Computed values

t-ZrO2 (110) slab in vacuum (P42/nmc, 4 cation layers), top and bottom surfaces each with 2 H2O added per 26 Å², Miller indices of the 3.6 × 3.6 × 5.2 Å cell; r²SCAN+rVV10 (remark: not checked against measurements); ΔE vs. bulk m-phase (P21/c) and free H2O at 0 K: -33.2 meV per cation; energy of the uncleaved crystal above the bulk monoclinic phase (space group P21/c): 60.9 meV per cation
a free-standing (110) film of 8 cation layers cut from polar orthorhombic (Pca21) Hf0.5Zr0.5O2, polar axis c, Hf and Zr in alternate planes, with 5 H2O taken up on each face per 37 Å² cell; PBEsol on r²SCAN+rVV10 geometries (remark: not checked against measurements); ΔE vs. bulk m-phase (P21/c) and free H2O at 0 K: -236.0 meV per cation; energy of the uncleaved crystal above the bulk monoclinic phase (space group P21/c): 55.8 meV per cation
substrate-free HfO2 film with a thickness of 8 cation layers, cut parallel to the (110) plane of the polar Pca21 crystal, c-axis polarization, 1 H2O added to each side of the slab, in-plane cell area 36 Å²; r²SCAN+rVV10 (remark: not checked against measurements); ΔE vs. bulk m-phase (P21/c) and free H2O at 0 K: 335.5 meV per cation; energy of the uncleaved crystal above the bulk monoclinic phase (space group P21/c): 44.8 meV per cation